Computed values

formula	space group	system	theory	result	experiment
Ir2GaB	Amm2	(013) surface	r²SCAN	E_surf 0.9 J m-2	-
Rh6MgAs4	P-6m2, no. 187	(10-11) slab	learned potential, on a structure that it relaxed and DFT didn't	N adsorption energy from a machine-learned potential (structure relaxed with the same potential) 1.33 eV; O adsorption energy from a machine-learned potential (structure relaxed with the same potential) 0.69 eV; E_ads(N) − E_ads(O) (MLIP relaxation and energies) 0.64 eV	-
AlYCaBaPo5	Cmc2_1, no. 36	H interstitial defect (H_i)	r2SCAN, against HSE06's band edges	donor ionization energy ΔE_D from the conduction band edge 0.79 eV; acceptor CTL w.r.t. VBM 0.63 eV; deepest defect level measured from the nearest band edge 0.63 eV; H⁺ interstitial formation energy at the top of the valence band (chemical potential from H2 gas) 0.95 eV	-
LaSbOSe2	P4/nmm, no. 129	-	r2SCAN+rVV10	E_exf 29.5 meV/Å^2; E_exf (no vdW term) 13.1 meV/Å^2	-
BaLaAl6	Amm2	-	a learned potential, which relaxed it where DFT didn't	MLFF-relaxed volume 23.73 Å3/atom; formation energy from geometry optimization with a machine learning interatomic potential alone -0.365 eV per atom; E_hull (ML potential only, no DFT relaxation) 33 meV per atom	-
Rh4BaGe4	I4/m, no. 87	-	r²SCAN	V/N 19 Å3/atom	-
RhScSr3O6	R-3c, no. 167	-	DFT-LDA	magnetic moment per atom 0.0 μB per atom	-
2H-carborundum	P6_3mc, no. 186	(10-10) slab	HSE06, with the vacuum from r2SCAN	ionisation energy calculated with HSE06 6.13 eV; EA (HSE06) 2.97 eV	SiC (4H, P63mc): electron affinity = 3.2 eV; SiC (phase not stated): ionisation energy = 6.46 eV (p-type; sum of electron affinity and band gap)